First-principles data

formula & space group & case & expt. & theory & remark & result \\
\hline
In5As2Sb3 & Imm2 & -1.5% biaxial strain in the (001) plane & - & r2SCAN & - & largest In–ligand distance in the first coordination shell 2.827 Å; ε_zz (z normal to the (001) plane) 1.593 % \\
Mg4AuTl & I422 & - & - & HSE06 & - & ΔE_f -0.16 eV per atom \\
Ba8CuAu3 & C2/m & - & - & PET-MAD-S 1.6 (machine-learned potential) & - & atomic volume 41.4 Å³/atom \\
Ca4AuCu & I422 & +2% (001) biaxial strain & - & r2SCAN+SOC & - & DOS within ~0.2 eV of E_F 0.690 states/eV per atom; strain energy per atom 4.930 meV/atom; half-trace of the in-plane stress tensor (compression negative) 1.294 GPa \\
MgPtPdGe & Pmmm & - & - & r2SCAN & - & DOS within ~0.2 eV of E_F 0.426 states/eV per atom; average Fermi velocity 6.696 10⁵ m/s; directionally averaged bare plasma frequency 6.789 eV; ρ × λ (directional average) 9.676 10⁻¹⁶ Ω m² \\
Ti3Zn2CuGa6 & C2/m & - & - & r2SCAN & - & atomic volume 14.6 Å³/atom \\
Ru2Si & Fm-3m & - & - & optB88-vdW & without LO-TO splitting & maximum zone-center phonon frequency (no LO-TO splitting) 378 cm⁻¹ \\
PbSi5C6 & P-4m2 & - & - & r2SCAN & - & crystallographic density D_x 5.079 g cm⁻³; mean nearest-neighbour distance 1.925 Å; lattice parameter a 3.173 Å; cell parameter along the c axis 13.63 Å; Pb-site bond length averaged over the 4 nearest neighbours 2.208 Å \\
CdI2-type tin(IV) selenide & - & - & smallest direct gap = 1.97 eV (CdI2 type, single crystal, 77 K, allowed direct transitions, optical absorption edge) & HSE06+D3(BJ) & - & theoretical minimum direct energy gap 1.926 eV \\
ordered Cs0.5Rb0.5LiMgO2 & Cm & - & - & r2SCAN+D3(BJ)-ATM & doubtful: it includes the strain energy of another functional's geometry & energy relative to the composition-weighted average of CsLiMgO2 and RbLiMgO2 in their C2/m forms 4.619 meV/atom \\
Sr2LuPO6 & Fm-3m & initial space group R-3 & - & BEEF-vdW & - & atomic volume 12.1 Å³/atom \\
RuSn2 & I4/mcm & +1.6% biaxial strain parallel to (100), zero out-of-plane strain & - & r2SCAN & - & lowest zone-centre optic mode frequency (negative when imaginary) 73.88 cm⁻¹ \\